KBiP4O12 [P2_1/c] by r²SCAN → mean Bader basin volume (K) 21.2 Å³, mean Bader basin volume (Bi) 16.3 Å³, mean Bader basin volume (P) 2.9 Å³, mean Bader basin volume (O) 16.0 Å³
Ga<sub>4</sub>IrRuY<sub>2</sub> [Amm2] by r²SCAN → mean Bader basin volume (Y) 15.1 Å³, mean Bader basin volume (Ru) 21.9 Å³, mean Bader basin volume (Ir) 24.5 Å³, mean Bader basin volume (Ga) 17.3 Å³
GaV [P4/mmm] by r²SCAN → mean Bader basin volume (V) 12.0 Å³, mean Bader basin volume (Ga) 16.7 Å³
Sm2SnS5 [Pbam] by r²SCAN → mean Bader basin volume (Sm) 17.2 Å³, mean Bader basin volume (Sn) 14.8 Å³, mean Bader basin volume (S) 24.7 Å³
C<sub>12</sub>H<sub>10</sub>N<sub>2</sub>O<sub>7</sub>S<sub>2</sub>Zn<sub>2</sub> [P-1] by r2SCAN+rVV10 → mean Bader basin volume (N) 13.4 Å³, mean Bader basin volume (H) 5.0 Å³, mean Bader basin volume (Zn) 10.5 Å³, mean Bader basin volume (C) 9.8 Å³, mean Bader basin volume (O) 15.7 Å³, mean Bader basin volume (S) 13.0 Å³
Ca<sub>4</sub>P<sub>2</sub>O [I4/mmm] by r²SCAN → mean Bader basin volume (Ca) 13.8 Å³, mean Bader basin volume (P) 40.8 Å³, mean Bader basin volume (O) 14.6 Å³
ZnCu<sub>2</sub>Ca<sub>2</sub> [Immm] by r²SCAN → mean Bader basin volume (Ca) 15.3 Å³, mean Bader basin volume (Cu) 23.8 Å³, mean Bader basin volume (Zn) 25.1 Å³
CHF<sub>2</sub>KO<sub>4</sub>S<sub>2</sub> [P2<sub>1</sub>/c] by r2SCAN+rVV10 → mean Bader basin volume (K) 19.3 Å³, mean Bader basin volume (H) 4.9 Å³, mean Bader basin volume (C) 13.3 Å³, mean Bader basin volume (S) 5.7 Å³, mean Bader basin volume (O) 17.4 Å³, mean Bader basin volume (F) 15.1 Å³
In<sub>5</sub>Zn<sub>3</sub>Ba<sub>2</sub> [P-4m2] by r²SCAN → mean Bader basin volume (Ba) 28.5 Å³, mean Bader basin volume (Zn) 22.1 Å³, mean Bader basin volume (In) 28.7 Å³
Th4Sb2AsP [P2/m] by r2SCAN+rVV10 → mean Bader basin volume (Th) 24.4 Å³, mean Bader basin volume (Sb) 37.6 Å³, mean Bader basin volume (As) 30.0 Å³, mean Bader basin volume (P) 28.2 Å³
C<sub>36</sub>H<sub>24</sub>Cl<sub>4</sub>N<sub>2</sub>O<sub>8</sub> [P-1] by r2SCAN+rVV10 → mean Bader basin volume (C) 9.7 Å³, mean Bader basin volume (H) 5.1 Å³, mean Bader basin volume (O) 17.4 Å³, mean Bader basin volume (N) 13.5 Å³, mean Bader basin volume (Cl) 28.6 Å³
CuIr<sub>3</sub>Ba<sub>2</sub>Sb<sub>4</sub> [P-4m2] by r²SCAN → mean Bader basin volume (Ba) 24.6 Å³, mean Bader basin volume (Ir) 25.0 Å³, mean Bader basin volume (Cu) 16.2 Å³, mean Bader basin volume (Sb) 23.2 Å³